Crystal, Space group, Method, Remark, Result
Ba8Au3, "R-3, no. 148", r²SCAN, -, elastic stiffness constant C11 16.1 GPa; elastic stiffness constant C12 8.1 GPa; elastic stiffness constant C13 12.4 GPa; elastic stiffness constant C33 27.5 GPa; elastic stiffness constant C44 9.8 GPa; elastic stiffness constant C14 3.0 GPa
Mg3PdIn, "C2/m, no. 12", r²SCAN, -, elastic stiffness constant C11 89.1 GPa; elastic stiffness constant C12 33.1 GPa; elastic stiffness constant C13 44.0 GPa; elastic stiffness constant C22 104 GPa; elastic stiffness constant C23 41.6 GPa; elastic stiffness constant C33 97.4 GPa
ScNiZn, "Cmcm, no. 63", r²SCAN, -, elastic stiffness constant C11 190 GPa; elastic stiffness constant C12 88.2 GPa; elastic stiffness constant C13 90.6 GPa; elastic stiffness constant C22 161 GPa; elastic stiffness constant C23 75.7 GPa; elastic stiffness constant C33 184 GPa
ScZr3Mn8, "Cm, no. 8", r²SCAN, -, elastic stiffness constant C46 -6.0 GPa
C4H20MnN4O18V6, "P-1, no. 2", r²SCAN+U+rVV10, -, elastic stiffness constant C11 66.8 GPa; elastic stiffness constant C12 18.0 GPa; elastic stiffness constant C13 30.4 GPa; elastic stiffness constant C22 43.9 GPa; elastic stiffness constant C23 20.4 GPa; elastic stiffness constant C33 86.2 GPa
C26H32N4O8Zn, "P-1, no. 2", r²SCAN+rVV10, -, elastic stiffness constant C24 -2.6 GPa; elastic stiffness constant C25 3.3 GPa; elastic stiffness constant C26 6.3 GPa; elastic stiffness constant C34 -0.7 GPa; elastic stiffness constant C35 3.5 GPa; elastic stiffness constant C36 -1.5 GPa
Mg2InAlF8, "C2/m, no. 12", r²SCAN, -, elastic stiffness constant C11 42.7 GPa; elastic stiffness constant C12 18.4 GPa; elastic stiffness constant C13 5.2 GPa; elastic stiffness constant C22 121 GPa; elastic stiffness constant C23 39.1 GPa; elastic stiffness constant C33 110 GPa
Co6Ni5Pt, "Immm, no. 71", r²SCAN, -, elastic stiffness constant C44 134 GPa; elastic stiffness constant C55 189 GPa; elastic stiffness constant C66 137 GPa
BaNi2Bi2, C2/m, r²SCAN, -, elastic stiffness constant C46 5.8 GPa
Fe2RuZnC, "P4/mmm, no. 123", r²SCAN, -, elastic stiffness constant C11 351 GPa; elastic stiffness constant C12 92.6 GPa; elastic stiffness constant C13 95.9 GPa; elastic stiffness constant C33 473 GPa; elastic stiffness constant C44 69.1 GPa; elastic stiffness constant C66 76.6 GPa
Ba3HoRu2O9, "P63/mmc, no. 194", r²SCAN, -, elastic stiffness constant C11 220 GPa; elastic stiffness constant C12 81.4 GPa; elastic stiffness constant C13 91.4 GPa; elastic stiffness constant C33 234 GPa; elastic stiffness constant C44 46.0 GPa
Ca2PO3N, "Pnma, no. 62", r²SCAN, -, elastic stiffness constant C44 27.0 GPa; elastic stiffness constant C55 53.8 GPa; elastic stiffness constant C66 64.8 GPa
Zr7In3, "C2/m, no. 12", r²SCAN, -, elastic stiffness constant C46 9.0 GPa
V4SnC2P, "P-6m2, no. 187", r²SCAN, -, elastic stiffness constant C11 325 GPa; elastic stiffness constant C12 103 GPa; elastic stiffness constant C13 114 GPa; elastic stiffness constant C33 331 GPa; elastic stiffness constant C44 102 GPa
ThI2Cl2, "C2/m, no. 12", r²SCAN+rVV10, elastically unstable, elastic stiffness constant C11 26.6 GPa; elastic stiffness constant C12 7.5 GPa; elastic stiffness constant C13 8.2 GPa; elastic stiffness constant C22 66.6 GPa; elastic stiffness constant C23 2.2 GPa; elastic stiffness constant C33 21.0 GPa
Ti8ON3, C2/m, r²SCAN, -, elastic stiffness constant C44 159 GPa; elastic stiffness constant C55 44.2 GPa; elastic stiffness constant C66 50.7 GPa; elastic stiffness constant C15 -2.1 GPa; elastic stiffness constant C25 -58.3 GPa; elastic stiffness constant C35 48.4 GPa